La on Os's site at the I2 stacking fault on (0001) in Os in P63/mmc was studied in DFT (r2SCAN) (remark: not checked against measurements), where its segregation energy at the site closest to the fault plane (negative = bound) equals -1.663 eV.
Within r²SCAN (VASP), Cu interstitial at the (111) coherent twin boundary in GaP in F-43m, cubic (a rotation twin, charge +1) (remark: not checked against measurements; uncertain by about 0.005 eV from the potential step across the fault) is found to have a minimum segregation energy over sites in the planar fault, for the side of the polar fault on which the defect has the lower energy, negative if bound to the fault of -0.017 eV.
Within BEEF-vdW on rescaled rev-vdW-DF2 geometries, Co in place of one N atom in the top plane of the TiN(100) surface (Co relaxes off the site) (remark: the same calculation in rev-vdW-DF2 missed its lab check on pure metals; a lower state may have been missed; reference state: a lower magnetic state may have been missed) is found to have an E_segr from a like site at 4.3 Å depth to this site (negative if exothermic) of -1.68 eV.
Palladium on a hafnium site at a coherent twin boundary on (111) passing through the cation plane in HfN in Fm-3m, cubic was studied in RPBE on r²SCAN geometries (remark: not checked against measurements; the reference site may not be converged; a lower structure may be missing), where its segregation energy at the site closest to the fault plane (negative = bound) equals 0.307 eV and its minimum segregation energy among sites near the fault, negative if attractive equals 0.217 eV.